First-principles data

Al₉Ag₂Ca₃ (C2/m, No. 12), Sn_Al (8-fold site), 1-in-18 replacement | r²SCAN | ΔE_sub 0.08 eV
Co₈FeWVTi (Cm, No. 8) | GGA-PBEsol | E_form -0.20 eV atom⁻¹
Cu2PdSn (Pmn21), neutral Sn vacancy, 32-atom cell | r²SCAN | avg. 1NN radial relaxation around the defect (+ outward, − inward) -0.065 Å | maximum host-atom displacement 0.151 Å
BiCuBaTe₃ (P2₁/m, No. 11), (010) facet, 13.2 Å thick film | GGA-PBEsol | electron affinity (EA) 3.59 eV
PdTeSe (P2₁/m, No. 11), neutral Vac_Se, periodic cell with 48 atoms | GGA-PBEsol | average DOS within approximately ±0.4 eV of the Fermi level 0.448 states/eV per atom
beta′-Cu₄Ti, Mg_Ti, 1-in-6 replacement | r²SCAN | ΔE_sub 0.04 eV
Nb₄Ta₂As₃P₃ (C2, No. 5), Ge_P (next to 3 Nb and 3 Ta), 1-in-9 replacement | r²SCAN | ΔE_sub 1.77 eV
Ti₂As (P31m, No. 157), neutral Vac_Ti (12-fold site), supercell of 54 atoms, under arsenic-rich conditions | PET-OMAD-S (machine-learned potential) | formation enthalpy -0.02 eV
AlW, (001)-oriented film, ≈12-Å-thick layer, film plane {100} in the underlying cubic frame, outermost Al exchanged for Cu | optB86b-vdW | electron work function 4.82 eV
Sr4FeSbO8 (Cmmm) | B3PW91 (remark: not the ground state) | calculated widest band gap in the vicinity of the Fermi level 3.126 eV | calculated electronic gap between occupied and empty levels 3.126 eV | max. atomic spin moment m_s 4.153 μ_B
calcium ruthenium trioxide (CaRuO₃) (Pnma, No. 62) | MS-PBEl | average DOS within approximately ±0.4 eV of the Fermi level 0.781 states/eV per atom
ordered Cd₀.₃₇₅Zn₀.₆₂₅Te (Pmm2, No. 25), neutral Zn_Te (site 2 of 6), relative to the pure elements, supercell of 32 atoms | PET-OMat-S (machine-learned potential) | formation enthalpy 2.97 eV
Zn₃Cd₂MgS₆ (P3m1, No. 156), As_S (site 3 of 6), 1-in-24 replacement | PET-OMat-S (machine-learned potential) | ΔE_sub 2.21 eV
Ni₂Hf₂Mg, (100)-oriented film, ~7 Å thick, indexed on the ordered crystal's axes, outermost Hf replaced by Ti | r²SCAN | net spin moment 0.27 Bohr magnetons per atom
Cr₃TlSe₅ (P1̄, No. 2), Ni_Cr (site 3 of 4), 1-in-12 replacement | HSE06 | average DOS within approximately ±0.4 eV of the Fermi level 0.147 states/eV per atom | spin polarization ratio near the Fermi energy 74.37 % | total magnetization of the cell 34 μ_B | max. atomic spin moment m_s 3.171 μ_B
VBa₃O₅ (I4/mcm, No. 140), La_Ba (10-fold site), 1-in-12 replacement | r²SCAN | total magnetization of the cell 5 μ_B | max. atomic spin moment m_s 0.946 μ_B
ordered Cd₀.₇₅Zn₀.₂₅S₀.₂₅Te₀.₇₅ (Amm2, No. 38) | vdW-DF-cx (remark: doubtful: it includes the strain energy of another functional's geometry) | E_form -0.36 eV atom⁻¹
ReMoS₃Se (Pmm2, No. 25), Bi_Re (next to 4 S and 2 Se), 1-in-4 replacement | r2SCAN+D3(BJ) | a 3.343 Å | cell parameter along the b axis 12.31 Å | unit cell dimension c 5.670 Å | mean dopant-site bond length (CN = 6) 2.662 Å | ΔV/V (per-atom volumes) 6.402 %
ordered Al₀.₇₅Ga₀.₂₅Sb₀.₇₅As₀.₂₅ (R3m, No. 160) | r²SCAN | density 4.434 g/cc | mean nearest-neighbor separation 2.565 Å | a 8.554 Å | unit cell dimension c 10.48 Å | Sb–neighbour distance averaged over the 4 closest atoms 2.655 Å | As–neighbour distance averaged over the 4 closest atoms 2.518 Å
Be₂BO₃F (R3̄c, No. 167), Si_B, 1-in-6 replacement | r²SCAN | total magnetization of the cell 1 μ_B | max. atomic spin moment m_s 0.134 μ_B
HP2-silicon disulfide (P2₁/c, No. 14) | HSE06 (remark: doubtful: it includes the strain energy of another functional's geometry) | E_form -0.72 eV atom⁻¹ [observed: SiS2 (Ibam): formation enthalpy -250.6 kJ/mol (298 K)]
MnNiCu2 (P4/mmm), neutral Cu vacancy, 32-atom cell | r²SCAN | average DOS within approximately ±0.4 eV of the Fermi level 0.310 states/eV per atom | spin polarization ratio near the Fermi energy -6.07 % | total magnetization of the cell 37.89 μ_B | max. atomic spin moment m_s 3.966 μ_B
Ga₂Co (Cmcm, No. 63), (001) facet, 22.4 Å thick film | r²SCAN | calculated band gap 0.00 eV
YGaCl4 (C2/m) | DD-r2SCANH | calculated band gap 4.88 eV